Simulation summary

- GaAl4P2As3 (I-4m2, #119): r²SCAN+rVV10 (remark: doubtful) CBM effective mass 0.33 mₑ